AlZnAuSc in F4̄3m, no. 216, (110)-oriented surface, film 4.5 angstroms in thickness by DFT-r2SCAN → calculated E_gap 0.0 eV
Hf4Sb2AsP in P-3m1 by r2SCAN+D3(BJ)-ATM (remark: doubtful: it includes the strain energy of another functional's geometry) → ΔEf -1.0 eV/atom
Zn₂Au₃AgMg₂Sr₂ in C2, no. 5 by PET-MAD-S 1.6 (machine-learned potential) → ΔEf -0.5 eV/atom
SrRhZn in P4/nmm by AM05 → DOS within ~0.2 eV of EF 0.455 states/eV per atom
Cu₂Ni₅Ti in I4/mmm, no. 139 by HISS → DOS within ~0.4 eV of EF 0.309 states/eV per atom
Zn₂Cd₃Mg₃S₈ in P4̄, no. 81, Vac_Zn⁰ center (site 2 of 2), 32-atom simulation cell, with respect to the elemental phases by DFT-r2SCAN → defect formation energy 4.9 eV
Ni₂YbSi₂ in I4/mmm, no. 139, Pt_Ni center, 1 of 10 replaced by HSE12 → DOS within ~0.4 eV of EF 0.418 states/eV per atom
Zr₃S₅Te in P31m, no. 157 by PET-MAD-S 1.6+D3(BJ) (machine-learned potential) → softest optical mode frequency at q = 0 (negative if unstable) 64.02 1/cm
Ba₄SiGeTe₈ in Pm, no. 6 by GAM → ΔEf -0.9 eV/atom
Y₂CF₂ in P3̄m1, no. 164, (112̄0)-oriented surface, film 9.1 angstroms in thickness by DFT-HSE06 → avg. NN distance rNN 2.313 Å, slab thickness between the outermost nuclei 7.399 Å, shortest interatomic distance 2.216 Å
NpAl4 in C2/c, Ni substituting for Al (12-fold site), 1 in 24 by DFT-PBEsol (remark: not the ground state) → DOS within ~0.4 eV of EF 1.480 states/eV per atom, electron spin polarization in an energy window around EF 66.75 %, highest spin moment of any atom 3.411 μB
Co₃Si in Cmcm, no. 63, (001)-oriented surface, film 3.6 angstroms in thickness by DFT-r2SCAN → net spin moment 1.3 Bohr magnetons per atom
Sn₃Al₃Zn₆Zr₄ in Fmmm, no. 69 by DFT-PBEsol → ΔEf -0.4 eV/atom
VTe₅, Br_Te center (6-fold site) in a sheet, 1 of 30 replaced by BEEF-vdW → DOS within ~0.4 eV of EF 0.403 states/eV per atom, electron spin polarization in an energy window around EF 45.17 %, cell spin magnetic moment 6.372 μB, highest spin moment of any atom 1.356 μB
TiPdNiSn in F-43m, (110) surface, 6.6 Å film by DFT-PBEsol → γ_surf 1.5 J/m^2
Ag₃AsS₄ in Pmn2₁, no. 31, Se_Ag center (site 2 of 2), 1 of 12 replaced by DFT-PBEsol → cell spin magnetic moment 1 μB, highest spin moment of any atom 0.245 μB